Calculated properties

Q: What does DFT-r2SCAN give for tetragonal Al<sub>2</sub>GaN<sub>2</sub>As [I4mm]?
A: The cell volume per atom is 13 Å^3/atom.

Task: estimate the DFT-PBEsol result for In2AlBN4 [Pm].
Answer: cell volume per atom 11 Å^3/atom

Task: estimate the PET-MAD-S 1.6 (machine-learned potential) result for orthorhombic Au<sub>3</sub>Ag<sub>2</sub>Zn [Cmmm].
Answer: cell volume per atom 17 Å^3/atom

Q: What does PET-OMat-S+D3(BJ) (machine-learned potential) give for rhombohedral H<sub>6</sub>VO<sub>3</sub>F<sub>3</sub> [R3m]?
A: The cell volume per atom is 10 Å^3/atom.